At the r2SCAN level, La4PtIn [F-43m] shows a main component V$_{zz}$ of the EFG tensor at In of 8.03 ×10²¹ V/m², a η of the EFG at In of 0.00, an absolute value of eQV_zz/h at the indium nucleus of 150 MHz and an In NQR frequency ν$_{NQR}$ (highest line) of 25.0 MHz.
According to HSE06, Cl8 Fe2 Fr1 Na1 [#12] has a computed bandgap energy of 3.63 eV.
At the r2SCAN level, KSn2(PO4)3 [R-3c] shows a P 3p orbital occupancy per atom of 1.1, a normalized first moment of the occupied P 3p projected density of states about the VBM of -5.11 eV, an O 2p orbital occupancy per atom of 5.1 and a normalized first moment of the occupied O 2p projected density of states about the VBM of -2.77 eV.
According to r²SCAN+rVV10, Cs2 Hg1 Si1 Te4 [#121] has a dE_g/dP of -109 meV/GPa, a computed volume deformation potential of the band gap a$_{V}$ of 2.11 eV, a computed volume deformation potential of the minimum direct band gap of 1.38 eV and an inverse volume compressibility of 19.3 GPa.
According to r2SCAN, Ag3 La6 N1 [#14] has a main component V$_{zz}$ of the EFG tensor at N of 0.22 ×10²¹ V/m², a η of the EFG at N of 0.91, an absolute value of eQV_zz/h at the nitrogen nucleus of 0.111 MHz and a N NQR frequency ν$_{NQR}$ (highest line) of 0.108 MHz.
According to r2SCAN, monoclinic RbH$_{2}$PO$_{4}$ [#11] has a Rb 4p orbital occupancy per atom of 6.0, a normalized first moment of the occupied Rb 4p projected density of states about the VBM of -8.31 eV, a H 1s orbital occupancy per atom of 0.4, a normalized first moment of the occupied H 1s projected density of states about the VBM of -7.77 eV, a P 3p orbital occupancy per atom of 1.1 and a normalized first moment of the occupied P 3p projected density of states about the VBM of -5.06 eV.
According to r2SCAN, Eu1 Lu1 N7 Si4 [#186] has a m$_{e}$* (∥ ab) of 0.59 m0 and a m$_{e}$* along c of 0.34 m0.
At the r2SCAN level, GdURu2 [P4/mmm] shows a m(Gd) of 7.17 μB, a m(U) of 1.52 μB and a m(Ru) of -0.42 μB.
At the r2SCAN level, ZrTc2 [P63/mmc] shows a ρ × λ (worst axis) of 12.3 ×10⁻¹⁶ Ω m².
At the GW (G₀W₀@r²SCAN) level, As2 Ba1 Ni2 O8 [#148] shows a computed direct gap E$_{g}$^dir of 4.58 eV, a quasiparticle weight at the valence band maximum of 0.70 and a QP renormalization factor Z$_{CBM}$ of 0.82.
According to r2SCAN, Ru2 Ta2 Zr1 [#63] has a CIELAB lightness L* of 79, a redness (a*) of -1, a CIELAB b* (+ yellow, − blue) of -2 and a CIE 1976 a,b chroma of 2.
At the r2SCAN level, Au1 Mn1 Ni2 [#139] shows a Mn–Ni nearest-neighbor distance of 2.62 Å and a Ni–Au nearest-neighbor distance of 2.62 Å.
At the r2SCAN level, Ba2 Ga1 O6 Sb1 [#225] shows a dE_g/dP of 72.3 meV/GPa, a computed volume deformation potential of the band gap a$_{V}$ of -11.5 eV, a computed volume deformation potential of the minimum direct band gap of -11.5 eV and an inverse volume compressibility of 159 GPa.
According to r²SCAN+U, Ce2 Cl6 Cs1 [#162] has a ΔH$_{f}$ of -2.52 eV atom⁻¹.
At the r2SCAN level, Cu4 Ni1 Pt4 [#139] shows a DOS at the Fermi level of 0.71 per eV per atom.
According to r2SCAN, Al2 Co1 [#70] has an orbital-resolved DOS at E$_{F}$ for Co 3d (eV⁻¹ per Co atom) of 0.87 and an orbital-resolved DOS at E$_{F}$ for Al 3p (eV⁻¹ per Al atom) of 0.24.
According to r2SCAN, Hf4Bi2AsP [P-3m1] has an absolute value of eQV_zz/h at the arsenic nucleus of 4.90 MHz, an As NQR frequency ν$_{NQR}$ (highest line) of 2.45 MHz, a main component V$_{zz}$ of the EFG tensor at P of -0.10 ×10²¹ V/m² and a η of the EFG at P of 0.00.
According to r2SCAN, RuAl6Ge2 [P-62m] (remark: metallic, and in good metals electrons carry most of the heat) has a B/G of 2.11, a longitudinal acoustic velocity of 5.82 km s⁻¹, a transverse sound velocity of 3.14 km s⁻¹, a v$_{m}$ of 3.50 km s⁻¹, a θ$_{D}$ of 410 K and a κ$_{min}$ of 1.0 W/m-K.
According to r²SCAN+rVV10, HfZrSeS5 [Pm] has a ΔH$_{f}$ of -1.39 eV atom⁻¹.
At the r2SCAN level, Hf2 N2 O1 [#5] shows an energy above hull (E$_{hull}$) of 76 meV per atom, a cohesive energy E$_{c}$ of 7.42 eV atom⁻¹, a density of 10.61 g/cm^3 and a spin-orbit-corrected formation energy per atom of -2.391 eV atom⁻¹.
At the r2SCAN level, Al1 Ca3 Ga1 Sn2 [#44] shows an orbital-resolved DOS at E$_{F}$ for Ca 3d (eV⁻¹ per Ca atom) of 0.28, an orbital-resolved DOS at E$_{F}$ for Ga 4s (eV⁻¹ per Ga atom) of 0.047, an orbital-resolved DOS at E$_{F}$ for Ga 4p (eV⁻¹ per Ga atom) of 0.23, an orbital-resolved DOS at E$_{F}$ for Al 3p (eV⁻¹ per Al atom) of 0.21, an orbital-resolved DOS at E$_{F}$ for Sn 5s (eV⁻¹ per Sn atom) of 0.002 and an orbital-resolved DOS at E$_{F}$ for Sn 5p (eV⁻¹ per Sn atom) of 0.16.
According to r2SCAN, Cu1 S4 Ta1 V1 [#74] has a DOS at the Fermi level of 0.33 per eV per atom.
At the r2SCAN level, MoFeAs2 [Pmc21] shows a m(Mo) of 0.08 μB and a m(Fe) of 2.45 μB.
At the r2SCAN level, HfNbGeC [P-3m1] shows a CIELAB lightness L* of 76, a redness (a*) of 0.00, a CIELAB b* (+ yellow, − blue) of 0.00 and a CIE 1976 a,b chroma of 0.00.
According to r2SCAN, Ba2 Pt1 Rh3 Sb4 [#115] has a computed band-gap energy (incl. SOC) of 0.00 eV.
At the r2SCAN level, Ag3 Pd4 Zn1 [#139] shows a 400–700 nm absorption cross section per volume of a sphere in water in the small-particle limit of 21 μm²/μm³ and a 700–1350 nm absorption cross section per volume of a sphere in water in the small-particle limit of 5.3 μm²/μm³.
According to r2SCAN, Pd1 Pt1 Zn6 [#69] has a Drude plasma energy ħΩ_p of 7.46 eV, a root-mean-square Fermi velocity of 10.6 ×10⁵ m/s, a ρ$_{0}$ × λ of 9.86 ×10⁻¹⁶ Ω m², a lowest free-carrier plasma energy of 6.52 eV, a ħω_p (max) of 8.19 eV and a resistivity × MFP along the best axis of 8.64 ×10⁻¹⁶ Ω m².
At the r2SCAN level, O6 Pu1 S1 [#14] shows a ΔH$_{f}$ of -2.10 eV atom⁻¹.
At the r2SCAN level, Cu1 Pt6 Sb1 [#123] shows a Pt–Cu nearest-neighbor distance of 2.73 Å, a nearest-neighbour Pt–Pt distance of 2.73 Å and a Pt–Sb nearest-neighbor distance of 2.79 Å.
At the r2SCAN level, Hf1 Pd6 Y1 [#123] shows a Bader volume averaged over Y sites of 13.2 Å^3, a Bader volume averaged over Hf sites of 12.4 Å^3 and a Bader volume averaged over Pd sites of 17.6 Å^3.
At the r2SCAN level, Cr1 Mg1 N4 Zn2 [#31] shows an atomic volume of 11.5 Å^3/atom.
At the r²SCAN shifted to the HSE06 gap level, Gd1 O8 V2 Y1 [#119] shows a direct absorption edge (α = 1 μm⁻¹) of 4.81 eV, a computed excess of the optical onset over the energy gap of 0.34 eV, a direct absorption edge (α = 10 μm⁻¹) of 5.22 eV, an α$_{direct}$ at λ = 589 nm of 0.00 per μm and a photovoltaic efficiency limit of a 0.5 μm film from direct optical transitions of 0.0 %.